Calculated properties

We ran PBEsol ΔSCF on r²SCAN+rVV10 geometries on a surface Ti atom (bonded to 5 N, and to F of the adsorbate; 0.1 Å above the adsorbate-free surface's top heavy atom) beside reacted hexafluorobutadiene (split into C4F5 (on Ti) and F (on Ti)) on clean (100)-oriented TiN surface (coverage 0.86 × 10¹⁴ cm⁻²) (remark: its lab check passed, but had no case like this; other products may be lower) and found that its ΔE$_B$(Ti 2p3/2) relative to the substrate line is 0.80 eV.
We ran HSE06 ΔSCF on r²SCAN+rVV10 geometries on a surface Ti atom (bonded to 4 O and 2 Cl; 2.6 Å below the surface's top heavy atom) of chlorinated rutile TiO2(110), with 2.6 terminal Cl and 2.6 bridging Cl per nm² (remark: its lab check passed, but had no case like this; the substrate's Ti line converged slowly; less sure, as electrons probably drifted into a level that the hole pulls down; less sure for a transition metal in a compound) and found that its ΔE$_B$(Ti 2p3/2) relative to the substrate line is -0.22 eV.
We ran PBEsol ΔSCF on r²SCAN+rVV10 geometries on a surface Ti atom (bonded to 8 Si, and to N of the adsorbate; level with the adsorbate-free surface's top heavy atom) beside intact adsorbed NF3 on clean C54-TiSi$_2$(001) (coverage 0.64 × 10¹⁴ cm⁻²) (remark: its lab check passed, but had no case like this; the thin slab distorts; the surface is metastable, as it has a lower form; at best metastable, as a reacted form is lower) and found that its ΔE$_B$(Ti 2p3/2) relative to the substrate line is 0.39 eV.